Simulation summary

crystal, symmetry, functional, average volume per atom [Å³ per atom]
AsGa₅Sb₄, Cm, PBEsol, 27